First-principles data

| compound | system | method | remark | result |
|---|---|---|---|---|
| bilayer 3R-WS2 with stacking sequence AbA-BcB from bottom to top | vertical pressure P_z = 4 GPa, site labels in bottom-up order, uppercase anions | rev-vdW-DF2 with spin-orbit coupling | not checked against measurements | calculated E_gap 1.02 eV |
| Hf0.5Zr0.5O2:Mg (3.12 cat%) in the monoclinic P21/c phase with compensating V_O on 1.56% of sites | in-plane lattice fixed to the polar phase's (001) plane at -1% biaxial strain, most stable orientation of this phase, one Zr16Hf15MgO63 special quasirandom structure | HSE06 on r²SCAN+rVV10 geometries | not checked against measurements | calculated E_gap (counting any defect levels) 5.47 eV |
| anatase TiO2 supercell of 8 formula units with 1 Ti replaced by Ba and 1 O vacancy | lowest-energy arrangement identified, zero stress, space group Cm (No. 8) | DD-PBE0 on r²SCAN+rVV10 geometries | not checked against measurements; the anatase cell is probably only metastable; the anatase cell is partly reconstructed; functionals give different space groups | calculated E_gap 3.72 eV |
| wurtzite AlN with Zr on 18.8% of the cation sites and compensating vacancies on 6.25% of the cation sites | stress-free, one quasi-random Al36Zr9N48 cell | LDA | the same calculation in HSE06 missed its lab check | calculated E_gap (counting any defect levels) 2.30 eV |
| tetragonal (P42/nmc) HfO2 with Mg on 3.12% of the cation sites and compensating vacancies on 1.56% of the O sites | clamped to the polar phase's (111) plane at -3% biaxial strain, in its own lowest orientation, one quasi-random Hf31MgO63 cell | LDA | not checked against measurements; the tetragonal cell is distorted, and is tetragonal only on average | calculated E_gap (counting any defect levels) 3.75 eV |
| antipolar orthorhombic (Pbca) HfO2 with Ti on 6.25% of the cation sites | clamped to the polar phase's (111) plane at -3% biaxial strain, in its own lowest orientation, one quasi-random Hf30Ti2O64 cell | LDA | not checked against measurements | calculated E_gap (counting any defect levels) 3.20 eV |
| Sc-Ta co-doped m-ZrO2 (P21/c), 12.5 cat% Sc and 12.5 cat% Ta | zero external stress, random alloy modelled by one Zr24Sc4Ta4O64 SQS | HSE06 on r²SCAN+rVV10 geometries | not checked against measurements | calculated E_gap (counting any defect levels) 4.92 eV |
| wurtzite-structure GaN containing 8.33 at.% zinc and 8.33 at.% silicon relative to total cations | (0001) growth plane, 0% biaxial strain, disorder represented by a single quasi-random Ga40Zn4Si4N48 supercell | PBEsol | the same calculation in HSE06 missed its lab check | calculated E_gap (counting any defect levels) 1.53 eV |